Crystal & Space group & Case & Method & Remark & Result \\
\hline
wurtzite GaN & P63mc & Al on Ga's site next to Zn on Ga's site, charge 0, spin 1/2, about C1 symmetry, nucleus: Ga with 4 N at 1.93 to 1.96 Å, 1.95 Å from the atom with the most spin, the highest in isotropic coupling's size of 3 such & r2SCAN on HSE06 geometries & the isotropic part lacks core polarization; in a test radical the isotropic part was over 25% off the all-electron value & Fermi contact term for ⁶⁹Ga -74.6 MHz; dipolar hyperfine coupling T(⁶⁹Ga) (A∥ = A_iso + 2T) 1.65 MHz \\
the reaction CHCCCHCHC* → CCHCHC* + CHC* on Rh(211) precovered with 5.6 O per nm² & - & 1.07 nm² cell & rev-vdW-DF2 & not checked against measurements; the layer rearranges into a higher form than its reference, and a lower one may exist; the search may have missed a lower arrangement of the layer & reaction energy for separately adsorbed reactants and products -0.49 eV \\
gas-phase proton-transfer reaction ZrCl2F2 + HF → ZrClF3 + HCl & - & - & transition-state theory with Eckart tunneling on r2SCAN-D4//ωB97X-D3(BJ) & the same calculation in ωB97M-V missed its lab check on rates; overstated, as the saddle lies below the reactants & log10 k_HPL at 100 °C (k in cm³/molecule/s) -10.4; log10 k_HPL at 200 °C (k in cm³/molecule/s) -10.9; log10 k_HPL at 300 °C (k in cm³/molecule/s) -11.2; log10 k_HPL at 400 °C (k in cm³/molecule/s) -11.5 \\
sinoite (Si2N2O) & - & Fe_Si center, total spin moment of 4 μB in the 0 charge state and 5 μB in the -1 charge state & HSE06 hybrid DFT & - & configuration coordinate displacement ΔQ for the 0/-1 transition 1.50 amu^½ Å; maximum ionic displacement between the 0 and -1 charge states 0.16 Å \\
cubic ZnS & - & H_i center, charge state +1, C_3v symmetry & RPBE at r2SCAN's lattice & - & bond length r(H–S) at the defect centre (64-site cell, one-point Brillouin-zone sampling) 1.349 Å \\
a-InGaZnO (In:Ga:Zn = 4:1:1) & - & Ga atom (bonded to 5 O at 1.83 to 2.08 Å), melt-quench model no. 5, without defects & r2SCAN meta-GGA & such values missed their lab check; a learned potential made the glass & ⁷¹Ga NMR quadrupolar coupling parameter C_Q 15.3 MHz; quadrupolar asymmetry parameter η_Q 0.48 \\
the reaction CCHCC* → CHCC* + C* on Al/Cu-terminated θ-CuAl2(101) & - & - & optB88-vdW//rev-vdW-DF2 & the same calculation in rev-vdW-DF2 missed its lab check; the surface itself rearranges & activation barrier relative to the adsorbed reactant 0.96 eV \\
the reaction Co(acac)2(g) + 2 SiH3CH3(g) → CoSi2(s) + 8/5 CH2CCCCH2(g) + 4 CO(g) + 49/5 H2(g) & - & acac: acetylacetonate & optB88-vdW//rev-vdW-DF2 & this method missed its lab check, putting depositions too far uphill & ZPE-uncorrected reaction energy (electronic energies only) 12.05 eV; Gibbs reaction energy at 200 °C, all gases at 1 bar each 2.15 eV; Gibbs reaction energy at 300 °C, all gases at 1 bar each 0.49 eV; Gibbs reaction energy at 400 °C, all gases at 1 bar each -1.20 eV \\